First-principles data

FrTi2Cl7 [P21/m] | HSE | largest absolute integrated magnetization in any Ti atomic sphere: 0.78 Bohr magnetons
MgRhCuAu [Pmmm, no. 47] | r²SCAN | ρλ along the worst axis: 10.6 ×10⁻¹⁶ Ω m²
Zr6MoAg [I4/mmm] | r²SCAN | minimum zirconium–silver bond distance d_min: 2.91 angstrom | minimum zirconium–molybdenum bond distance d_min: 2.91 angstrom | nearest-neighbour Zr–Zr distance: 3.10 angstrom
MoNi9Ga2 [P4/mmm, no. 123] | r²SCAN | DOS at E_F: 0.38 per eV per atom
ScCo2BC [Cmcm] | r²SCAN | ΔH_f: -0.4 eV atom⁻¹
Li3Mn2USe6 [C2/m, no. 12] | r²SCAN | hole mass along the b-axis: 0.43 m₀ | hole mass along an axis tilted 2° from [101]: 0.75 m₀ | effective mass of holes in the [10−1] direction: 1.5 m₀
TlAgMoCl6 [P21, no. 4] | r²SCAN+U+rVV10 | absolute local spin moment on Ag including SOC: 0.29 Bohr magnetons | absolute local spin moment on Mo including SOC: 1.97 Bohr magnetons | net spin magnetic moment including spin–orbit interaction: 2.00 μB per formula unit
Mn2Al [I4/mmm, no. 139] | r²SCAN | ρλ along the worst axis: 18.7 ×10⁻¹⁶ Ω m²
Pb5SnBr12 [C2/m, no. 12] | r²SCAN shifted to the HSE06 gap + spin-orbit coupling | refractive index along c* at a wavelength of 589 nm: 2.34 | refractive index along the a axis at 589 nm: 2.46 | refractive index for 589 nm light polarised parallel to the b-axis: 2.46
Sr5Ag2Au [I4/mcm, no. 140] | r²SCAN | ρλ along the worst axis: 36.1 ×10⁻¹⁶ Ω m²
HfZr2Fe4As4 [Pm] | r²SCAN | maximum spin moment within an atomic sphere: 2.63 Bohr magnetons
Ca2PtGa7 [P-4m2, no. 115] | r²SCAN | abs. cross section per particle volume (small sphere in water, 400–700 nm): 11 μm²/μm³ | abs. cross section per particle volume (small sphere in water, 700–1350 nm): 5.3 μm²/μm³